Simulation summary

r2SCAN+U gives Na₅UO₅ (No. 12) an electron effective mass m_e* along the b direction of 0.71 m0, an electron effective mass at 4° from the c axis of 0.73 m0 and an electron effective mass m* along a direction tilted 4° from the reciprocal axis a* of 0.99 m0.